calcium dihydride (space group Fm$\bar{3}$m), relaxed from Pa-3 by GGA-PBEsol → total energy with respect to the rutile-type structure -111.9 meV per atom
fluorite-type lead(IV) oxide by RPA@r2SCAN → total energy with respect to the rutile-type structure 101.8 meV per atom
WO2 (space group I41/amd) by HSE (remark: doubtful: it includes the strain energy of another functional's geometry) → total energy with respect to the rutile-type structure 140.4 meV per atom